Computed values

formula; case; functional; remark; result
clean Si0.75Ge0.25(001)-2×1; band of the Si-H stretch of SiH3 bonded to Si (one mode per cell) at the reacting site after the step SiH4(g) → SiH3* + H* (at the two atoms of one dimer (bare Si and bare Si)), cell covering 2.4 square nanometres; rev-vdW-DF2; the product may have lower forms; band position (harmonic approximation) 2136 cm^-1
Si(100)-2×1 with the dangling bond of every dimer atom saturated by one F; "etch step (*Si)2SnF2 + HF(g) → (*Si)SnF3 + *SiH (HF breaking the Sn-Si back bond; once the site has reacted with 1 F2; Sn in place of the reacting Si atom), computational cell spanning 1.18 nm² in the surface plane"; HSE06-D3(BJ)//r2SCAN+rVV10; not checked against measurements; "reactant adsorption energy (negative if bound) -0.34 eV; product energy relative to the separated reactants 0.10 eV"
a parallel bilayer of MoSi2N4 in AbBcBbA BcCaCcB stacking; sites lettered from the bottom, anions in capitals, in an applied vertical field D/ε0, positive upward, atoms held fixed, steps are vacuum above minus below, without the applied field's own drop; r2SCAN+rVV10; not checked against measurements; electrostatic potential jump at a displacement field of 2 V/nm 3208.2 mV
dissociation of adsorbed CH3CO into adsorbed CH3C and O on Mo(111); -; r2SCAN+rVV10//rev-vdW-DF2; the same calculation in rev-vdW-DF2 missed its lab check; transition-state energy relative to the adsorbed reactant 0.39 eV
clean NiAl (110) facet; "reaction Hf(NMe2)4 → C8H23HfN4* + H* (by C-H scission; Hf(NMe2)4 = tetrakis(dimethylamido)hafnium) at a full inhibitor layer of aniline (bound by aniline → C6H6N* + ½ H2; 4.3 per nm²), less one molecule per cell,, A = 0.92 nm², P = 10 Pa"; transition-state theory on r2SCAN+rVV10; "not checked against measurements; a product has no bond to the surface, and might desorb; with estimated vibrations"; log10(k_rev/s⁻¹) at 250 °C 8.0
α-cristobalite SiO2(101) slab bearing 4.9 single silanols (≡Si-OH) per square nanometer of surface; "band of the Si-O stretch of OH bonded to Si (mixed with the motion of the slab's own bonds; one mode per cell) at the reacting site before the step O-SiH3* + H2O → O-SiH2(OH)* + H2 (earlier: SiH3(NiPr2) binds at O-H and loses NiPr2 as HNiPr2), cell covering 1.6 square nanometres"; r2SCAN+rVV10; such values missed their lab check in r2SCAN+rVV10; "band position (harmonic approximation) 948 cm^-1; harmonic freq. (deuterated, H → D) 926 cm^-1"
wurtzite AlN with Sr on 4.17% of the cation sites and Ti on 4.17% of the cation sites; stress-free, one quasi-random Al44Sr2Ti2N48 cell; r2SCAN+rVV10; -; piezoelectrically stiffened longitudinal sound velocity along the c axis 10.29 km s⁻¹
amorphous indium gallium zinc oxide with an atomic ratio of In:Ga:Zn = 5:1:6; O atom (bonded to 4 In at 2.06 to 2.29 Å), quenched sample no. 1, free of defects; HSE06 on r2SCAN geometries; "such values missed their lab check; a learned potential made the glass"; NQCC C_Q for ¹⁷O 2.91 MHz
monoclinic P21/c phase of Hf0.5Zr0.5O2 with 6.25 cat.% Al, a compensating O-vacancy site fraction of 1.56% and an uncompensated one of 3.12%; fully relaxed, single Hf15Zr15Al2O61 SQS; r2SCAN+rVV10; not checked against measurements; relative energy (polar Pca2_1 phase = 0) -6.1 meV per formula unit
amorphous indium gallium zinc oxide with an atomic ratio of In:Ga:Zn = 2:1:1; "O atom (bonded to 3 In and 1 Zn; 3.10 Å from the defect) at an O vacancy holding one H (charge +1; as H on metal; the missing O was bonded to 2 In, 1 Ga and 1 Zn; nearest metals In at 2.1 Å, Zn at 2.2 Å, In at 2.2 Å, Ga at 2.5 Å and Zn at 3.0 Å)"; r²SCAN; "not checked against measurements; a learned potential made the glass; without the cell's charged background, about 0.2 eV higher per unit of positive charge; with the core hole its sign may differ"; "O 1s XPS binding energy shift (initial-state approximation) referenced to the mean of all O sites in the defect-free film 0.07 eV; initial-state O 1s core-level binding energy shift relative to the same atom in the defect-free structure -0.03 eV"
decomposition of adsorbed CH3C(C)C to adsorbed CH3CC and adsorbed atomic carbon on the Ru(0001) surface; -; optB88-vdW//rev-vdW-DF2; the same calculation in rev-vdW-DF2 missed its lab check; transition-state energy relative to the adsorbed reactant 0.82 eV
single Hf atom on free-standing monolayer 1H-MoS2 with a V_MoS3 vacancy complex (one Mo and three neighbouring S, cut from the upper face); adsorbed from above; r2SCAN+rVV10; this method missed its lab check; h above the central plane of the sheet -0.15 Å